First-principles data

Formula, Symmetry, Case, Theory, Remark, Result, expt.
AgAs2In3Se2, "P-4m2, tetragonal", -, DFT-LDA, without LO-TO splitting, top optical phonon 229 cm⁻¹, -
F8Ge2Ti, "C2/m, monoclinic", -, rVV10, -, volume 15 Å³ per atom, -
Au3BaPt2, "Cmmm, orthorhombic", -, r2SCAN+D3(BJ)-ATM, -, energy of formation -0.6 eV per atom, -
Au2Nb, "I4/mmm, tetragonal", -, MACE-MPA-0 (machine-learned potential), without LO-TO splitting, top optical phonon 172 cm⁻¹, -
ReB3, R-3m, -, DFT (r2SCAN), -, volume 9 Å³ per atom, -
FeGeIrTi, "I-4m2, tetragonal", -, DFT (r2SCAN), -, density 11.52 g/cm³; mean distance to the nearest neighbour 2.598 Å; lattice constant a 4.006 Å; lattice constant c 6.620 Å; mean distance from the Fe site to its 12 nearest neighbours 2.677 Å, -
PdSb2, "Pnnm, orthorhombic", -, PET-MAD-S 1.6 (machine-learned potential), -, bulk modulus 81 GPa, -
O8Zn6Zr, "Fm-3m, cubic", -, vdW-DF2, -, volume 12 Å³ per atom, -
NbPd8Pt2Ta, "C2/m, monoclinic", -, DFT (PBEsol), -, energy of formation -0.4 eV per atom, -
Al2Se6Zn3, "R3, rhombohedral", -, DFT (r2SCAN), -, volume 24 Å³ per atom, -
BiNbO4, "Cmc2_1, orthorhombic", under biaxial strain of -1% in the (001) plane, hybrid DFT (HSE06), -, computed band gap 3.7 eV, unstrained BiNbO4 (phase not stated): band gap = 3.5 eV
ILaPt, "P-3m1, trigonal", under biaxial strain of +1.5% in the (0001) plane, rVV10, -, computed smallest direct gap 1.204 eV, -
CaIrRh, "Imma, orthorhombic", -, optB88-vdW, -, density of states within about 0.2 eV of the Fermi level 0.952 states/eV per atom, -
Pt3WZn2, "P4/mmm, tetragonal", -, r2SCAN-L, -, density of states within about 0.2 eV of the Fermi level 0.422 states/eV per atom, -
Pt3Al, Pm-3m, -, MEAM (force field), -, volume 14 Å³ per atom, -
Ba2F2Fe2OSe2, "I4/mmm, tetragonal", -, DFT-LDA, -, density of states within about 0.2 eV of the Fermi level 0.528 states/eV per atom; spin polarisation near the Fermi level -51.76 %; largest spin moment on one atom 3.313 μB, -
AsBa2LuO6, "Fm-3m, cubic", -, DFT (r2SCAN), -, density 7.660 g/cm³; mean distance to the nearest neighbour 2.102 Å; lattice constant a 8.134 Å; mean distance from the As site to its 6 nearest neighbours 1.865 Å, -
MgSbS2Br, C2/m, -, TASK, doubtful, mean electron mass 0.54 electron masses, -
Pt3Pd, I4/mmm, -1.5% biaxial strain in the (001) plane, DFT (r2SCAN), -, computed band gap 0.0 eV, -
Li2S5Sr2Th, "C2/m, monoclinic", -, SevenNet-l3i5 (machine-learned potential), -, energy of formation -1.9 eV per atom, -
FeGaIrSc, "F-43m, cubic", -, DFT (PBEsol), -, elastic Debye temperature 369.6 K, -
A15 AuTa3, -, under uniaxial strain of +0.5% in the [001] direction, hybrid DFT (HSE06), -, computed band gap 0.0 eV, "unstrained AuTa3 (A15, Pm-3n): band gap = 0 eV (a metal, no gap)"
zinc-blende CdO, -, -, AK13, -, computed band gap 1.0 eV, CdO (phase not stated): band gap = 0.84 eV (indirect)
CdMg2O4Zn, "I-42m, tetragonal", -, DFT (r2SCAN), without LO-TO splitting, top optical phonon 532 cm⁻¹, -
CuPt-ordered GaP0.5As0.5, -, under biaxial strain of +0.5% in the (0001) plane, DFT (r2SCAN), -, "energy relative to the unstrained cell 0.536 meV/atom; mean in-plane stress, positive in tension 0.926 GPa", -
Cu2S4V, "P-42m, tetragonal", "(001) biaxial strain, ε_∥ = +2.4%, ε_⊥ = 0", DFT-LDA, -, "density of states within about 0.2 eV of the Fermi level 0.737 states/eV per atom; energy relative to the unstrained cell 8.619 meV/atom; mean in-plane stress, positive in tension 2.890 GPa", -
SrMgGaAl2, Imm2, -, DFT-LDA, -, density of states within about 0.2 eV of the Fermi level 0.269 states/eV per atom, -
FO4RuSr, "C2/m, monoclinic", -, DFT-LDA, -, density of states within about 0.4 eV of the Fermi level 0.549 states/eV per atom; spin polarisation near the Fermi level 27.67 %; largest spin moment on one atom 0.453 μB, -
Ba2La2O2S3, "C2/m, monoclinic", -, MACE-MPA-0 (machine-learned potential), -, lowest optical phonon at the zone centre (negative if imaginary) 57.11 cm⁻¹, -
BaPbLu4O8, Amm2, -, DFT (PBEsol), without LO-TO splitting, top optical phonon 574 cm⁻¹, -
scheelite LaNbO4, -, -, DFT (PBEsol), -, energy of formation -3.3 eV per atom, -
CN2Ta6, "P-31m, trigonal", -, SevenNet-0 (machine-learned potential), -, energy of formation -0.8 eV per atom, -